Computed values

Calculations on Al2YbGeTe5 (R3m) with r2SCAN+D4 yield a crystallographic density D_x of 5.51 g/cm³, an E_hull (compound itself excluded from the hull) of 82 meV/atom and a Fermi-level density of states of 0.43 per eV per atom.